DFT results

With r2SCAN + spin-orbit coupling, we obtain for electrons in ScRh3C in Pm-3m (remark: The undoped crystal's own electrons and holes change the coefficient by 10 μV/K or more up to 10²¹ per cm³ at 300 K, up to 10²¹ at 600 K and up to 10²¹ at 900 K, and the second set's often at heavier doping and lower temperature too. Those values, of which some even have their sign reversed, hang on the overlap, and on giving electrons and holes the same relaxation time. r2SCAN can close a real gap. HSE06 gives these bands no gap) a thermoelectric power (TEP) at 300 K with doping of 1e+18 per cubic centimetre of 1 uV/K.
Calculations on holes in BaCu2P4 in Fddd, #70 with HSE06 + spin-orbit coupling yield a thermoelectric power (TEP) at 300 K with doping of 1e+19 per cubic centimetre of 2 uV/K.